compound; case; theory; remark; result
Ta-doped Σ3 (112)[1-10] symmetric tilt grain boundary of fcc Ir; area per solute atom of 0.72 nm²; r2SCAN meta-GGA; not checked against measurements; segregation energy to the free surface, referenced to a substitutional solute in bulk Ir, most favourable site on either fracture surface (negative favours segregation) -0.23 eV
Mn at the coincidence interface of Ir(111) with Si-terminated 3C-SiC(111); one solute atom per 0.77 nm², matched at 4:3 surface cells, rotated by 30°, SiC strained by 1.9% and 1.9%; r2SCAN meta-GGA; "not checked against measurements; an idealized interface, with no sites tried inside the SiC; the conductor would break within itself first"; surface segregation energy, substitutional solute in bulk Ir to the Ir fracture surface, negative if bound -0.36 eV
Ru at the coincidence interface of Ir(111) with Ta-terminated WC-type TaN(0001); one solute atom per 1.02 nm², matched at 16:13 surface cells, rotated by 13.9°, TaN strained by 2.7% and 2.7%; r2SCAN meta-GGA; "not checked against measurements; an idealized interface, with no sites tried inside the TaN; the host has moments that may be an artifact; the conductor would break within itself first"; surface segregation energy, substitutional solute in bulk Ir to the TaN fracture surface, negative if bound -0.31 eV
molybdenum at the coherent Ir(111)//Ru(0001) interphase boundary; A = 0.77 nm² per solute, coincidence lattice of 1:1 surface meshes, azimuthal rotation 0°, Ru strained by 0.5% and 0.5%; r2SCAN meta-GGA; "not checked against measurements; an idealized interface, with no sites tried inside the Ru; the conductor would break within itself first"; segregation energy E_seg^surf for the Ru free surface exposed by fracture, measured from a substitutional bulk Ir site (< 0 if bound) 2.31 eV
Al at the Ir(111)/β-Si₃N₄(0001) coincidence interface; Γ = 1/1.60 atoms/nm², 25:3 interface supercell, twisted by 30°, Si₃N₄ lattice strained 3.2% and 3.2%; r2SCAN meta-GGA; "not checked against measurements; an idealized interface, with no sites tried inside the Si3N4; the fracture surfaces are metastable; includes a transfer of charge that parted faces wouldn't have"; surface segregation energy, substitutional solute in bulk Ir to the Si₃N₄ fracture surface, negative if bound 0.41 eV